{"formula": "WC-type tantalum arsenide", "case": "under biaxial strain of -1.5% in the (0001) plane", "xc": "PBE", "lattice constant a [Å]": 3.366, "lattice constant c [Å]": 3.529, "density [g/cm³]": 12.27, "mean distance to the nearest neighbour [Å]": 2.625, "shortest distance from Ta to its first shell of neighbours [Å]": 2.625, "longest distance from Ta to its first shell of neighbours [Å]": 2.625}
{"formula": "ordered Zr₀.₅Hf₀.₅O₂", "sg": "I-4m2", "xc": "r2SCAN", "formation energy [eV per atom]": -3.8}
{"formula": "HfO₈Ti₂Zr", "sg": "C222", "xc": "PET-OMat-S (machine-learned potential)", "volume [Å³ per atom]": 13}
{"formula": "zirconium germanate", "sg": "I-4m2", "case": "under biaxial strain of +1.5% in the (110) plane", "xc": "LDA", "lowest optical phonon at the zone centre (negative if imaginary) [cm⁻¹]": 158.2, "mean electronic relative permittivity": 4.412, "long-wavelength refractive index (mean over directions)": 2.100}
{"formula": "Cu₂MgTe₄Ti", "sg": "I-4", "xc": "PBE", "remark": "doubtful", "electron effective mass [electron masses]": 0.77}
{"formula": "BaCaTi2O6", "sg": "P4/mmm", "case": "+1% uniaxial strain along [001]", "xc": "PW91", "remark": "doubtful", "hole mass (harmonic mean over directions) [m_e]": 1.147}
{"formula": "BiF₄K", "sg": "Cmmm", "xc": "r2SCAN", "remark": "doubtful", "hole mass (harmonic mean over directions) [m_e]": 2.518}
{"formula": "InN₂Y", "sg": "R-3m", "xc": "PBEsol", "static dielectric constant": 36}
{"formula": "Ca₂F₆KRb", "sg": "Fm-3m", "xc": "HSE06@PBE", "calculated smallest direct gap [eV]": 8.389}
{"formula": "zinc-blende ZnS", "sg": "F-43m", "case": "-1% uniaxial strain along [110]", "experiment": "unstrained ZnS (sphalerite, F-43m): band gap 3.6 eV (at Γ)", "xc": "GW (G0W0@PBE)", "calculated band gap [eV]": 3.1}
{"formula": "Al₂GaN₄Sc", "sg": "P-42m", "case": "under biaxial strain of -1.6% in the (001) plane", "xc": "PBEsol", "remark": "without LO-TO splitting", "highest zone-center phonon [cm⁻¹]": 710}
{"formula": "ClPZn₂", "sg": "P3m1", "xc": "PBEsol+D3", "remark": "doubtful: it includes the strain energy of another functional's geometry", "formation energy [eV per atom]": -0.4}
{"formula": "BBr₃Ca₃N₂", "sg": "R32", "xc": "r2SCAN", "volume [Å³ per atom]": 25}
{"formula": "ordered Sn₀.₆Ge₀.₄", "sg": "P4/mbm", "case": "-0.5% [110] uniaxial strain", "xc": "r2SCAN", "calculated band gap [eV]": 0.0}
{"formula": "cubic BaMoO₃", "experiment": "shear modulus 94 GPa (cubic perovskite)", "xc": "r2SCAN", "density of states within about 0.2 eV of the Fermi level [states/eV per atom]": 0.381, "shear modulus (Hill average) [GPa]": 100.7, "Young's modulus (Hill average) [GPa]": 257.6, "elastic constant C11 [GPa]": 344.2, "elastic constant C12 [GPa]": 119.2, "elastic constant C44 [GPa]": 93.48}
{"formula": "rock-salt TiN", "sg": "Fm-3m", "case": "-4.5% biaxial strain in the (001) plane", "xc": "r2SCAN", "lowest optical phonon at the zone centre (negative if imaginary) [cm⁻¹]": 444.2}
{"formula": "ZrMoO5", "sg": "Pm", "case": "-1% biaxial strain in the (010) plane", "xc": "PBE0@PBE", "calculated smallest direct gap [eV]": 3.208}
{"formula": "Al₄InN₆Y", "sg": "Cm", "xc": "MACE-MPA-0 (machine-learned potential)", "remark": "without LO-TO splitting", "highest zone-center phonon [cm⁻¹]": 747}
{"formula": "HfO₆PbTi₂", "sg": "P4/mmm", "case": "constrained to the BaTi₂HfO₆ lattice", "xc": "AM05", "density of states within about 0.2 eV of the Fermi level [states/eV per atom]": 0.613}
{"formula": "FeNiPtTi", "sg": "Pmmm", "case": "constrained to the MnFePtNi lattice", "xc": "PBE", "magnetic moment [μB per atom]": 0.5}
{"formula": "Ge5Si7", "sg": "P3m1", "case": "-1% uniaxial strain along [1-100]", "xc": "PET-OMAD-S (machine-learned potential)", "energy relative to the unstrained cell [meV/atom]": 0.764, "uniaxial stress, positive in tension [GPa]": -1.195}
{"formula": "β-tin silicon", "experiment": "Si (Fd-3m): Debye temperature 645 K (single crystal, 280 K)", "xc": "MACE-MPA-0 (machine-learned potential)", "elastic Debye temperature [K]": 516.6}
{"formula": "gallium antimonide", "xc": "r2SCAN+D4", "volume [Å³ per atom]": 28}
{"formula": "AsCl₂CsSr₂", "sg": "P-6m2", "case": "under +1.5% shear between [0001] and [1-100]", "xc": "MACE-MPA-0 (machine-learned potential)", "remark": "without LO-TO splitting", "highest zone-center phonon [cm⁻¹]": 181}